{"compound": "cubic CaO", "space_group": "Fm-3m, cubic", "system": "under uniaxial tension along [111], all other stress components relaxed", "method": "DFT-r2SCAN", "remark": "past the first instability in r2SCAN", "stored elastic energy at 35% elongation [meV per atom]": 937.6, "stored elastic energy at 37.5% elongation [meV per atom]": 1055.1, "stored elastic energy at 40% elongation [meV per atom]": 1175.4, "stored elastic energy at 42.5% elongation [meV per atom]": 1298.0, "stored elastic energy at 45% elongation [meV per atom]": 1422.2, "stored elastic energy at 47.5% elongation [meV per atom]": 1547.3}
{"compound": "cubic Ru", "space_group": "Fm-3m, cubic", "system": "under [100] uniaxial compressive stress", "method": "DFT-r2SCAN", "remark": "run without spin, though a magnetic state lies lower at the highest stress", "deformation energy (0.8% compressive strain) [meV per atom]": 1.0, "deformation energy (2% compressive strain) [meV per atom]": 5.9, "deformation energy (4% compressive strain) [meV per atom]": 24.3, "deformation energy (6% compressive strain) [meV per atom]": 57.6, "deformation energy (8% compressive strain) [meV per atom]": 107.3}
{"compound": "hexagonal MoS2", "space_group": "P6_3/mmc, hexagonal", "system": "2H, uniaxial tensile stress along [0001]", "method": "r2SCAN+rVV10", "stored elastic energy at 11.3% elongation [meV per atom]": 17.2, "stored elastic energy at 11.9% elongation [meV per atom]": 18.4, "stored elastic energy at 12.5% elongation [meV per atom]": 19.5, "stored elastic energy at 13.1% elongation [meV per atom]": 20.8, "stored elastic energy at 13.8% elongation [meV per atom]": 22.0, "stored elastic energy at 15% elongation [meV per atom]": 24.4}
{"compound": "hexagonal SiC", "space_group": "P6_3mc, hexagonal", "system": "6H, uniaxial tensile stress along [0001]", "method": "DFT-r2SCAN", "stored elastic energy at 1% elongation [meV per atom]": 1.8, "stored elastic energy at 2.5% elongation [meV per atom]": 11.0, "stored elastic energy at 5% elongation [meV per atom]": 42.2, "stored elastic energy at 7.5% elongation [meV per atom]": 90.6, "stored elastic energy at 10% elongation [meV per atom]": 152.6, "stored elastic energy at 12.5% elongation [meV per atom]": 224.2}
{"compound": "cubic RuSi", "space_group": "Pm-3m, cubic", "system": "uniaxial strain ⊥ (100), zero transverse strain", "method": "DFT-r2SCAN", "remark": "run without spin, though a magnetic state lies lower at the highest stress; past the first instability in r2SCAN", "stored elastic energy at 12% elongation [meV per atom]": 220.5, "stored elastic energy at 15% elongation [meV per atom]": 313.9, "stored elastic energy at 18% elongation [meV per atom]": 411.1, "stored elastic energy at 21% elongation [meV per atom]": 510.9, "stored elastic energy at 24% elongation [meV per atom]": 613.2, "stored elastic energy at 27% elongation [meV per atom]": 717.8}
{"compound": "TaC", "space_group": "Fm-3m", "system": "in shear on (110) along [1-10], other stresses relaxed", "method": "DFT-r2SCAN", "strain energy at 1.4% shear strain [meV per atom]": 2.3, "strain energy at 3.5% shear strain [meV per atom]": 13.7, "strain energy at 7% shear strain [meV per atom]": 51.7}
{"compound": "TiN", "space_group": "Fm-3m, cubic", "system": "periodically ordered alloy containing 1 O_N per 8 N lattice sites, neutral Ti8N7O cell of symmetry Fm-3m, in tension along [100], other stresses relaxed", "method": "DFT-r2SCAN", "stored elastic energy at 12.5% elongation [meV per atom]": 144.7, "stored elastic energy at 15% elongation [meV per atom]": 187.0, "stored elastic energy at 17.5% elongation [meV per atom]": 227.9}
{"compound": "W", "space_group": "Im-3m", "system": "ordered alloy with Si on 1 of 16 W sites, neutral W15Si cell of symmetry Pm-3m, in tension along [100], other stresses relaxed", "method": "DFT-r2SCAN", "stored elastic energy at 1% elongation [meV per atom]": 1.9, "stored elastic energy at 2.5% elongation [meV per atom]": 11.3, "stored elastic energy at 5% elongation [meV per atom]": 42.2, "stored elastic energy at 7.5% elongation [meV per atom]": 87.7, "stored elastic energy at 10% elongation [meV per atom]": 142.2, "stored elastic energy at 12.5% elongation [meV per atom]": 200.5}
{"compound": "cubic TaKO3", "space_group": "Pm-3m, cubic", "system": "Pm-3m perovskite, shear plane (001), shear direction [110], all other stresses zero", "method": "DFT-r2SCAN", "remark": "past the first instability in r2SCAN", "strain energy at 7% shear strain [meV per atom]": 20.9, "strain energy at 10.5% shear strain [meV per atom]": 47.4, "strain energy at 14% shear strain [meV per atom]": 84.7, "strain energy at 17.5% shear strain [meV per atom]": 133.2, "strain energy at 21% shear strain [meV per atom]": 193.4, "strain energy at 24.5% shear strain [meV per atom]": 265.4}
{"compound": "ZnS", "space_group": "F-43m", "system": "in tension along [110], other stresses relaxed", "method": "DFT-r2SCAN", "stored elastic energy at 15% elongation [meV per atom]": 102.6, "stored elastic energy at 17.5% elongation [meV per atom]": 131.7, "stored elastic energy at 20% elongation [meV per atom]": 161.8, "stored elastic energy at 22.5% elongation [meV per atom]": 192.3, "stored elastic energy at 25% elongation [meV per atom]": 222.7, "stored elastic energy at 27.5% elongation [meV per atom]": 252.4}
{"compound": "BeTe", "space_group": "F-43m", "system": "in shear on (111) along [1-10], other stresses relaxed", "method": "DFT-r2SCAN", "strain energy at 1.4% shear strain [meV per atom]": 0.5, "strain energy at 3.5% shear strain [meV per atom]": 3.1, "strain energy at 7% shear strain [meV per atom]": 12.4, "strain energy at 10.5% shear strain [meV per atom]": 27.5, "strain energy at 14% shear strain [meV per atom]": 48.0, "strain energy at 17.5% shear strain [meV per atom]": 73.3}
{"compound": "cubic Cu", "space_group": "Fm-3m, cubic", "system": "under uniaxial tension along [211], all other stress components relaxed", "method": "DFT-r2SCAN", "stored elastic energy at 1% elongation [meV per atom]": 0.6, "stored elastic energy at 2.5% elongation [meV per atom]": 3.5, "stored elastic energy at 5% elongation [meV per atom]": 13.2, "stored elastic energy at 7.5% elongation [meV per atom]": 27.9}